DFT results

amorphous In2O3 (a-In2O3), O atom (neighbours In at 2.10 Å (which has 5 O), In at 2.21 Å (6 O), In at 2.21 Å (6 O); 2.48 Å from the defect) at an O vacancy (charge +2; the missing O was bonded to 3 In; nearest metals In at 2.5 Å, In at 2.7 Å, In at 2.8 Å, In at 2.9 Å and In at 3.6 Å), spectrum broadened by 1 eV, photon energies calibrated using the experimental ZnO peak by LAK with a full core hole on r2SCAN geometries (remark: such values missed their lab check; a learned potential made the glass) -> onset of the O K-edge absorption (where the cross-section reaches 0.25 Mb) 530.49 eV, centroid of the O K-edge absorption (over 528 to 548 eV) 538.06 eV, peak energy of the O K-edge absorption (1st of 3 peaks) 533.2 eV, peak energy of the O K-edge absorption (2nd of 3 peaks) 538.4 eV, peak energy of the O K-edge absorption (3rd of 3 peaks) 541.8 eV
C + Kr system (two neutral atoms in free space), collision treated classically, repulsive wall only, lowest state found, as a function of relative translational energy by scalar-relativistic r2SCAN (remark: not checked against measurements) -> momentum-transfer cross section (at 100 eV) 2.58 Å², momentum-transfer cross section (at 300 eV) 1.43 Å², momentum-transfer cross section (at 1000 eV) 0.632 Å², momentum-transfer cross section (at 3000 eV) 0.267 Å²
SiO2 on Si3N4 (model 2), N atom (bonded to 1 N at 1.55 Å and 3 Si at 1.80 to 1.91 Å; 1.5 Å from the defect's centre; 6.3 Å into the amorphous Si3N4 from the interface) at an N dangling bond (backed by two Si) (charge +1; 5.3 Å into the amorphous Si3N4 from the interface) in a stack by r2SCAN ΔSCF on HSE06 geometries (remark: atoms' shifts narrowly missed their lab check; one small model of the interface) -> core-level N 1s binding-energy shift (relative to the same atom without the defect) 2.92 eV
a-InGaZnO4 at a low density of 5.53 g/cm³, O atom (bonded to 2 In and 1 Ga; 3.09 Å from the defect) at an O vacancy (charge 0; the missing O was bonded to 1 In, 1 Ga and 2 Zn; nearest metals Ga at 1.6 Å, Zn at 1.8 Å, In at 2.2 Å, Zn at 2.6 Å and Ga at 3.5 Å) by HSE06 on r2SCAN geometries (remark: such values missed their lab check; a learned potential made the glass) -> quadrupole coupling C_Q of ¹⁷O 3.58 MHz
dissociation of adsorbed CH3N into adsorbed CH2N and H on Ru(0001) by harmonic transition-state theory on RPBE//rev-vdW-DF2 -> log10 of the forward rate constant in s⁻¹ (200 °C) 5.2, log10 of the forward rate constant in s⁻¹ (300 °C) 6.5, log10 of the forward rate constant in s⁻¹ (400 °C) 7.4, log10 of the backward rate constant in s⁻¹ (300 °C, per site at unit coverages) 6.9
atomic I adlayer on Al-terminated NiAl(100), in-plane cell area 1.0 nm² by rev-vdW-DF2 -> work function (7.0 per nm²) 4.57 eV, mean Bader charge per adsorbate (7.0 per nm²) -0.67 e, work function (8.0 per nm²) 4.76 eV, mean Bader charge per adsorbate (8.0 per nm²) -0.66 e, work function (9.0 per nm²) 4.68 eV, mean Bader charge per adsorbate (9.0 per nm²) -0.60 e
clean (0001) surface of cobalt, reaction Hf(NMe2)4 → C8H23HfN4* + H* (by C-H scission; Hf(NMe2)4 = tetrakis(dimethylamido)hafnium) at a full inhibitor layer of acetylacetone (enol) (bound by Hacac → C5H7O2* + ½ H2; 2.7 per nm²), at a gas pressure of 10 Pa, in a 1.47 nm² simulation cell by transition-state theory on optB88-vdW//r2SCAN+rVV10 (remark: not checked against measurements; from a constrained structure, not a true saddle; the inhibitors move aside, over an unknown barrier; with estimated vibrations) -> Arrhenius activation energy of the reaction from the adsorbed state (250 °C) 1.37 eV, log10 of the rate constant of the reaction from the adsorbed state in s⁻¹ (250 °C) -3.3, log10 of the reaction probability per collision (250 °C) -14.8
Mo(NH3)(CO)3* → Mo(NH3)(CO)2* + CO* on the Mo/N-terminated β-Mo2N(001) surface by rev-vdW-DF2 (remark: this method puts whole depositions too far uphill; the surface itself rearranges) -> reaction energy (each species adsorbed separately) -0.57 eV
reaction Cu(hfac)2* → Cu(hfac)* + hfac* on Al-terminated θ-CuAl2(001) precovered with 2.7 CH3 per nm², 1.83 nm² cell, hfac: hexafluoroacetylacetonate by RPBE//rev-vdW-DF2 (remark: the surface itself rearranges; it may split as it lands; the saddle has no imaginary mode on a rigid slab) -> activation barrier from the adsorbed reactant 0.12 eV
Gd-doped wurtzite Ga0.75Sc0.25N with Gd on 4.17% of cation sites, fully relaxed, single Ga34Sc12Gd2N48 SQS by HSE (remark: the same calculation in r2SCAN+rVV10 missed its lab check) -> optical permittivity perpendicular to c 5.40, optical permittivity along c 5.51
the gas-phase dissociation TiCpCl⁻ → TiCl⁻ + Cp by ωB97M-V//ωB97X-D3(BJ) (remark: not checked against measurements; a ground state's spin is unsure) -> dissociation energy at 0 K 3.90 eV
the D513 Ni2Al3(11-20) / 4 atomic planes of hcp Ru(0001) / D513 Ni2Al3(11-20) junction, listed from the bottom up, matched at 2:11:2 surface cells, strained by up to 3%, each crystal's close-packed rows turned from the last one's by 2° then 2° by r2SCAN + Landauer transport (remark: this method missed its lab check on sharp joins of pure metals; an idealized interface) -> specific resistance 3.17 fΩ m², mean electron reflection probability 63.9 %, Landauer conductance per area 0.2015 ×10¹⁵ S/m²